[HSE06 hybrid DFT] Mg2Hg2Zn3S7 (Cm): mean atomic volume = 22 Å³/atom
[SOGGA] Rh3Ga (Pmmn), (100) surface plane, 6.6 Å slab (remark: doubtful: it includes the strain energy of another functional's geometry): surface energy σ = 2.0 J m⁻²
[r2SCAN+D3(BJ)] ordered Hf0.5Zr0.5Se1.5Te0.5 (P-3m1), neutral v_{Hf} defect, 36-atom simulation cell, with respect to the elemental phases: formation energy E_f = 8.1 eV
[r2SCAN meta-GGA] Rb2Ti6O13 (C2/m): calculated widest DOS gap near the Fermi level EF = 3.154 eV, calculated occupied-unoccupied gap = 3.154 eV
[rVV10] ordered HfSe1.4Te0.6 (P3m1), Sn_{Hf} defect (site 5 of 5), 1 in every 15 substituted: substitutional energy = 2.8 eV
[r2SCAN meta-GGA] ordered MgGe0.5Si0.5O3 (P21/c), (010) surface plane, 7.6 Å slab: calculated direct band gap = 3.415 eV
[r2SCAN meta-GGA] AuCuSeS3 (P21/m), (001) surface, 7.6 Å film: ionisation energy = 5.2 eV
[GGA-PBEsol] HfAuIn (Cmcm), (001) surface plane, 6.8 Å slab: work function Φ = 3.9 eV
[r2SCAN meta-GGA] AlNbCN (P3m1), neutral Nb_{i} defect, 36-atom supercell: near-Fermi-level density of states (DOS, window half-width ≈ 0.4 eV) = 0.241 states/eV per atom
[HSE06 hybrid DFT] Ca3Mg2In2 (Immm), (001) surface plane, 10.5 Å slab: calculated E_gap = 0.0 eV
[HSE06 hybrid DFT] AgZnGaSe3 (Cm): enthalpy of formation = -0.7 eV atom⁻¹
[MACE-MPA-0 (machine-learned potential)] SrCa2PdAl3Ge2 (Amm2): mean atomic volume = 22 Å³/atom